When gaseous GeCl3(hfac) (name: trichloro(hexafluoroacetylacetonato)germane) is calculated with G0W0@ωB97X-D3(BJ)//ωB97X-D3(BJ) (remark: not checked against measurements), the binding energy of occupied level 23 counted down from the HOMO, degenerate levels counted once is 20.7 eV, the binding energy of occupied level 24 counted down from the HOMO, degenerate levels counted once is 20.7 eV, the binding energy of occupied level 25 counted down from the HOMO, degenerate levels counted once is 21.5 eV, the binding energy of occupied level 26 counted down from the HOMO, degenerate levels counted once is 22.6 eV, the binding energy of occupied level 27 counted down from the HOMO, degenerate levels counted once is 24.2 eV and the binding energy of occupied level 28 counted down from the HOMO, degenerate levels counted once is 25.1 eV.